Simulation summary

Task: estimate the r2SCAN result for cleavage on the (111) plane of InSb (F-43m) (cut between atomic planes 2.84 Å apart, with In outermost on one side and Sb on the other) (remark: not checked against measurements).
Answer: peak traction (in rigid separation) 9.71 GPa and opening at the peak traction 0.64 Å